First-principles data

The (110) surface of Sn₄FeMn in I422 was studied in DFT (r2SCAN), where its surface energy γ equals 0.71 J/m².
Within derived from the RPA on the volume (on r2SCAN's orbitals), TlTh₃C₂ in P6₃/mmc is found to have a volumetric thorium density ρ_Th (RPA) of 8.22 g/cm^3.
Within DFT (r2SCAN), the (14-50) surface of Nb₆NaSe₈ in P-3 (remark: perhaps lowered by a distortion) is found to have a surface energy γ of 0.79 J/m².
Within the RPA on formation and cohesion (on r2SCAN's orbitals), post-perovskite PtCaO₃ is found to have a formation energy from exact exchange plus RPA correlation (EXX+RPA) of -1.75 eV atom⁻¹ and a cohesive energy in the random-phase approximation of 4.65 eV atom⁻¹.
Within r2SCAN+U, CaV₂O₉P₂ in Pnma is found to have a crystal density of 3.44 g/cm^3 and a signed distance to the hull of all other phases (positive above) of -19 meV per atom.
Ni₂Mn in P4/mmm was studied in DFT (r2SCAN), where its mean atomic volume equals 11.4 Å³/atom.
Ti₁₀GeSb₆ in P-31m was studied in r2SCAN+DMFT at 600 K with a fixed double counting, paramagnetic, where its DMFT gap in the paramagnetic phase equals 0.0 eV, its mass renormalisation factor within DMFT equals 1.22, its γ per formula unit (DMFT) equals 30.8 mJ/(mol K²), its maximum instantaneous local moment along a single axis (DMFT) equals 1.64 μ_B and its maximum persistent local magnetic moment along one axis in the paramagnetic state (DMFT) equals 0.16 μ_B.
Within PBEsol+DMFT at 600 K, paramagnetic, Ni2GeO4 in Fd-3m is found to have a maximum instantaneous local moment along a single axis (DMFT) of 1.91 μ_B, a maximum persistent local magnetic moment along one axis in the paramagnetic state (DMFT) of 1.88 μ_B and a DMFT band gap in the paramagnetic phase of 4.17 eV.
SnGa₂MgN₄ in I-42m was studied in hybrid DFT (HSE06), where its calculated direct band gap equals 2.40 eV.
LiTlS in P4/nmm was studied in DFT (r2SCAN), where its E_f equals -0.94 eV atom⁻¹.
Within DFT (r2SCAN), ZrY₅N₆ in C2/m is found to have a modulus of rigidity of 138 GPa and a modulus of elasticity of 331 GPa.
Within DFT (r2SCAN), the (010) surface of OsY₃ in Pnma is found to have a surface energy γ of 1.05 J/m².
SnMgAg₂Se₄ in I-42m was studied in r2SCAN+rVV10, where its net magnetic moment μ equals 0.00 Bohr magnetons per atom.
CoKN in P2₁/c was studied in DFT (r2SCAN), where its crystal density equals 3.36 g/cm^3 and its E_coh equals 3.51 eV atom⁻¹.
Within r2SCANh, PbAgF₆ in P-1 is found to have an E_f of -1.79 eV atom⁻¹.
PdCo₃ in P6₃/mmc was studied in DFT (r2SCAN), where its net magnetic moment μ equals 1.50 Bohr magnetons per atom.
The (110) surface of PdAg₂P₂O₇ in C2/c was studied in r2SCAN+rVV10, where its surface energy γ equals 0.60 J/m².
The (10-10) surface of LiMnO₄·3H₂O in P6₃mc (ISPIN = 1) was studied in r2SCAN+rVV10, where its surface energy γ equals 0.26 J/m².
Au₁₇La₂ in R-3m was studied in DFT (r2SCAN), where its net magnetic moment μ equals 0.00 Bohr magnetons per atom.
half-Heusler LiMgSb in F-43m was studied in r2SCAN+rVV10, where its mean atomic volume equals 24.1 Å³/atom.
Within DFT (r2SCAN), the (001) surface of ReSrO₄ in I4₁/a is found to have a surface energy γ of 0.48 J/m².
Within hybrid DFT (HSE06), TcY₃O₇ in Amm2 is found to have a calculated direct band gap of 1.91 eV.
Within DFT (r2SCAN), Co₃Fe₂Th in Cmmm is found to have an E_f of -0.05 eV atom⁻¹.
Within DFT (r2SCAN), PrPd2P2 in I4/mmm is found to have a bulk elastic modulus of 136 GPa.
Ag₃PTe₄ in Pmn2₁ was studied in G0W0 with the Wannier-Mott model (from r2SCAN) (remark: with the binding by the Wannier-Mott model), where its calculated optical band gap (G0W0-BSE) equals 0.52 eV and its lowest direct exciton energy (G0W0+BSE) equals 0.52 eV.
Pt₃Na₄O₈ in R-3m was studied in DFT (r2SCAN), where its mean atomic volume equals 12.6 Å³/atom.
Within DFT (r2SCAN), CaSbF5 in Pbcm is found to have a mean atomic volume of 13.8 Å³/atom.
In4SbAs3 in P-43m was studied in r2SCAN+rVV10, where its bulk elastic modulus equals 56 GPa.
Within DFT (r2SCAN), PdRhLa₃ in P2₁/c is found to have a crystal density of 7.30 g/cm^3, a signed distance to the hull of all other phases (positive above) of 28 meV per atom, an E_coh of 4.95 eV atom⁻¹ and a N(EF) of 0.84 per eV per atom.
ZnRu₅Si₄ in R-3m (double counting: fixed, bands: pbesol, kelvin: 600) was studied in PBEsol+DMFT at 600 K with a fixed double counting, where its magnetic-ion contribution to the states at the poorer edge of the DMFT gap (0 if there is no gap or a wide band sets it) equals 0.00 %.
Within DFT (r2SCAN), Mo₂V₂C₃ in C2/m is found to have a net magnetic moment μ of 0.00 Bohr magnetons per atom.
In₃CuP₂Te₂ in P-4m2 was studied in AFQMC on cohesion (against r2SCAN), where its AFQMC correction to E_coh equals 0.09 eV atom⁻¹.